Calculated properties

Task: estimate the PBEsol result for rs-MgO (16-f.u. supercell, 8 Mg replaced with Cd) (one special quasirandom structure, stress-free geometry, space group P1, pseudocubic a ≤ b ≤ c, mechanically clamped single domain at 0 K) (remark: not checked against measurements; the gap is narrow, which makes responses unsure; r2SCAN+rVV10 misses the rise in permittivity seen in real (Be,Mg)O films).
Answer: permittivity between fields of ±1 MV/cm (along c) 26.2, polarization induced by 1 MV/cm (along c, in the stiffer sense) 2.20 μC/cm², energy density stored at 1 MV/cm (along c, in the stiffer sense) 1.09 J/cm³, polarization induced by 1 MV/cm (along c, in the softer sense) 2.26 μC/cm² and energy density stored at 1 MV/cm (along c, in the softer sense) 1.13 J/cm³

Task: estimate the r2SCAN result for an In atom (bonded to 6 O; 3.60 Å from the defect) at an O vacancy holding one H (charge +1; as H on metal; the missing O was bonded to 3 In and 1 Ga; nearest metals In at 2.1 Å, In at 2.1 Å, Ga at 2.4 Å, In at 2.6 Å and In at 3.6 Å) in amorphous In-Ga oxide (In:Ga = 3:1) (remark: such values missed their lab check, which had only other elements; a learned potential made the glass).
Answer: quadrupole coupling C_Q of ¹¹⁵In 215 MHz and field-gradient asymmetry η 0.45

Q: What does LAK on r²SCAN+rVV10 geometries give for 2H-MoSe₂ (space group P63/mmc) with P replacing 1% of the Se atoms (3.2×10²⁰ cm⁻³) (layered bulk, neutral dopants in a periodic supercell, undoped r2SCAN+rVV10 lattice parameters, without SOC) (remark: the same calculation in HSE06 missed its lab check)?
A: The optical effective mass (undoped host with as many holes in rigid bands) is 0.944 m_e and the unscreened plasma energy (undoped host with as many holes in rigid bands) is 0.687 eV.

Task: estimate the RPBE ΔSCF on r²SCAN+rVV10 geometries result for a C atom (bonded to 3 H and O; one of 4 alike) of intact adsorbed Ti(OMe)4 on pristine Rh(111) (adsorption density 1.01 nm⁻²) (remark: its lab check passed, but had no case like this).
Answer: core-level C 1s binding energy (from the Fermi level, calibrated to one measured line) 285.44 eV

Q: What does r²SCAN on HSE06 geometries give for tin replacing aluminum in AlN (charge 0, spin 1/2, about Cs symmetry, nucleus: N with 3 Al at 1.85 to 1.88 Å and 1 Sn at 2.16 Å, 2.16 Å from the atom with the most spin, mean of 3 alike) (remark: this charge is never the stable one; in a test radical the isotropic part was over 25% off the all-electron value)?
A: The isotropic ¹⁴N hyperfine coupling a is 72.1 MHz and the axial ¹⁴N hyperfine coupling b (A∥ = a + 2b) is 7.35 MHz.

Task: estimate the HSE06 on r²SCAN geometries result for an In atom (bonded to 5 O; to 4 O without the defect; 3.13 Å from the defect) at an O vacancy (charge +2; the missing O was bonded to 1 In, 1 Ga and 2 Zn; nearest metals Ga at 2.1 Å, Zn at 2.4 Å, In at 2.6 Å, Zn at 2.8 Å and In at 3.1 Å) in amorphous indium gallium zinc oxide with an atomic ratio of In:Ga:Zn = 2:1:2 (remark: such values missed their lab check, which had only other elements; a learned potential made the glass; includes a lasting rearrangement of the glass).
Answer: quadrupole coupling C_Q of ¹¹⁵In 202 MHz

Task: estimate the PBE0-D3(BJ) on r²SCAN+rVV10 geometries result for the reaction Al-O + H2 → Al-H + H-O of one molecule with one Al-O bond in amorphous LaAlO3 (at one 1.76 Å bond picked for a low transition state, with the attacked Al bonded to 4 O, and the leaving O to 1 Al and 3 La at angles of 84°, 123° and 131° to the bond) (remark: a learned potential made the glass).
Answer: calculated gap of the cell at Γ (before the molecule comes) 5.87 eV and calculated gap of the cell at Γ (with the molecule beside it, before it reacts) 5.87 eV

Q: What does r²SCAN+rVV10 give for the band of the bend of CH bonded to two C and Ir (mixed with the skeletal bend at CH bonded to two C and Ir; the 6th highest in wavenumber of 6 such; one mode per cell) at the reacting site after the step Pt(MeCp)Me3 → Pt(MeCp)Me2* + Me* on bare Ir(111) surface (cell covering 1.0 square nanometres) (remark: other bonds also changed, which the equation doesn't show; the product may have lower forms)?
A: The share of the named motion in the band is 42 %.